Computed values

With rev-vdW-DF2, we obtain for a neutral Ir-on-Al antisite in TaIrAl (P-62m) (27-atom cell, from the pure elements) (remark: doubtful: it includes the strain energy of another functional's geometry) a formation energy E_f of -0.24 eV.

With DFT-LDA, we obtain for a neutral Ge vacancy (site 14 of 15) in SnGe15 (R3m) (48-atom cell, Sn-rich) (remark: doubtful: it includes the strain energy of another functional's geometry) a formation energy E_f of 2.47 eV.

Calculations on V_Lu^{×} in LuNbN2 (#194) (pure-element reservoirs, 32-atom supercell) with r2SCAN meta-GGA yield a formation energy E_f of 4.80 eV.

With r2SCAN meta-GGA, we obtain for Se_i^{×} in Cd2Zn4S5Se (#8) (pure-element reservoirs, 36-atom supercell) a formation energy E_f of 1.93 eV.

With BEEF-vdW, we obtain for Ar_i^{×} in SrPtPoO6 (#149) (pure-element reservoirs, 27-atom supercell) a formation energy E_f of 2.66 eV.

With HSE06 hybrid DFT, we obtain for C_i^{×} in VW (#227) (32-atom supercell, V-rich conditions) (remark: doubtful: it includes the strain energy of another functional's geometry) a formation energy E_f of -0.15 eV.

With GGA-PBEsol, we obtain for Ti_Sc^{×} in ScHf2Zr4Ti (#123) (pure-element reservoirs, 32-atom supercell) a formation energy E_f of 0.10 eV.

Calculations on O_i^{×} in V5P3N (#193) (pure-element reservoirs, 36-atom supercell) with r2SCAN+rVV10 yield a formation energy E_f of 2.15 eV.

Calculations on B_i^{×} in ScPtGa (#187) (pure-element reservoirs, 36-atom supercell) with PET-OMAD-S (machine-learned potential) yield a formation energy E_f of 0.60 eV.

With PET-OMat-S (machine-learned potential), we obtain for Ag_Te^{×} (next to 5 Ag and 1 Bi) in Ag3BiTe4 (#12) (pure-element reservoirs, 24-atom supercell) a formation energy E_f of 1.06 eV.

Calculations on a neutral O interstitial in Al3BN2P2 (P3m1) (32-atom cell, from the pure elements) with GGA-PBEsol yield a formation energy E_f of -2.52 eV.

Calculations on Ta_Ru^{×} in TaRu3 (#194) (24-atom supercell, Ru-rich conditions) with GGA-PBEsol yield a formation energy E_f of 0.40 eV.

Calculations on Ru_i^{×} in La8RuIrPt2 (#10) (pure-element reservoirs, 24-atom supercell) with vdW-DF-cx (remark: doubtful: it includes the strain energy of another functional's geometry) yield a formation energy E_f of -0.54 eV.

With GGA-PBEsol, we obtain for a neutral O interstitial in PoS (P1) (24-atom cell, S-rich) a formation energy E_f of -0.53 eV.

With r2SCAN+rVV10, we obtain for V_Ga^{×} (next to 2 As and 2 Sb) in In2Ga2AsSb3 (#38) (pure-element reservoirs, 32-atom supercell) (remark: doubtful: it includes the strain energy of another functional's geometry) a formation energy E_f of 2.53 eV.

With SevenNet-0 (machine-learned potential), we obtain for O_i^{×} in GdSiO (#12) (pure-element reservoirs, 24-atom supercell) a formation energy E_f of -3.61 eV.

Calculations on a neutral Al vacancy in TaFe2Al (P4/mmm) (32-atom cell, from the pure elements) with PET-OMat-S (machine-learned potential) yield a formation energy E_f of 3.93 eV.

With GGA-PBEsol, we obtain for Zn_Se^{×} (next to 4 Zn) in Hg2Zn2Se3Te (#115) (pure-element reservoirs, 32-atom supercell) a formation energy E_f of 3.73 eV.

With GGA-PBEsol, we obtain for V_Se^{×} (3-fold site) in ScZr4Se8 (#166) (pure-element reservoirs, 26-atom supercell) a formation energy E_f of 3.58 eV.

Calculations on a neutral Sn vacancy (site 1 of 5) in Sn5S6Se4 (P3m1) (45-atom cell, from the pure elements) with rVV10 yield a formation energy E_f of 4.01 eV.

Calculations on a neutral Al vacancy (site 2 of 5) in Al4As3Sb (Amm2) (48-atom cell, from the pure elements) with r2SCAN meta-GGA (remark: doubtful) yield a formation energy E_f of 3.32 eV.

Calculations on V_O^{×} in Ca2BiO4 (#227) (pure-element reservoirs, 56-atom supercell) with DFT-LDA (remark: doubtful: it includes the strain energy of another functional's geometry) yield a formation energy E_f of 1.35 eV.

Calculations on a neutral Al vacancy in PtPdAl (Pnma) (24-atom cell, from the pure elements) with SCAN (remark: doubtful: it includes the strain energy of another functional's geometry) yield a formation energy E_f of 3.67 eV.

With WC, we obtain for C_i^{×} in MgCu6Al (#187) (pure-element reservoirs, 24-atom supercell) (remark: doubtful: it includes the strain energy of another functional's geometry) a formation energy E_f of 2.41 eV.